First-principles data

When Oᵢ in wurtzite gallium nitride (charge -1, spin 1/2, about Cs symmetry, nucleus: Ga with 1 O at 1.80 Å and 3 N at 1.93 to 1.94 Å, 3.13 Å from the atom with the most spin) is calculated with r²SCAN on HSE06 geometries (remark: this charge is never the stable one; the isotropic part lacks core polarization; in a test radical the isotropic part was over 25% off the all-electron value), the isotropic ⁶⁹Ga hyperfine coupling a is -35.4 MHz and the axial ⁶⁹Ga hyperfine coupling b (A∥ = a + 2b) is -1.59 MHz.

We ran DFT-HSE06 on Al on Zn's site next to a vacancy of Zn in InGaZnO4 (space group P2/m) (Ga and Zn ordered in rows, charge 0, spin 1/2, about C1 symmetry, nucleus: Ga with 5 O at 1.87 to 2.17 Å, 1.9 Å from the atom with the most spin) (remark: this charge is never the stable one; the isotropic part lacks core polarization) and found that its isotropic ⁶⁹Ga hyperfine coupling a is -99.1 MHz and its axial ⁶⁹Ga hyperfine coupling b (A∥ = a + 2b) is -1.25 MHz.

We ran PBEsol on HSE06 geometries on the N_O–V_Ga center in β-gallium oxide (space group C2/m) (charge -1, spin 1/2, on the Ga site with 4 O at a mean 1.84 Å and the O site with 3 Ga at a mean 1.87 Å, about C1 symmetry, nucleus: Ga with 5 O at 1.89 to 2.05 Å, 3.69 Å from the atom with the most spin) (remark: this charge is never the stable one; the isotropic part lacks core polarization) and found that its isotropic ⁶⁹Ga hyperfine coupling a is 31.7 MHz and its axial ⁶⁹Ga hyperfine coupling b (A∥ = a + 2b) is 2.64 MHz.